Calculated properties

| formula | case | method | remark | energy change on desorption of the etch product [eV] |
|---|---|---|---|---|
| fivefold site of ScF$_{3}$(100) | reaction Sc(dmae)2* + F* → Sc vacancy + ScF(dmae)2(g) (dmae = 2-dimethylaminoethoxide) at a top Sc atom (originally bonded to 5 F), in-plane supercell area: 1.62 nm2 | RPBE//r2SCAN+rVV10 | not checked against measurements; a state may be metastable; includes a rearrangement of the surface; the vacancy's form may be peculiar to r2SCAN+rVV10 | 3.72 |
| SnF4(001) | reaction Sn(CF3COO)4* → Sn vacancy + Sn(CF3COO)4(g) at a top Sn atom (originally bonded to 6 F), 1.65 nm² cell | rev-vdW-DF2//r2SCAN+rVV10 | not checked against measurements; a state may be metastable | 2.17 |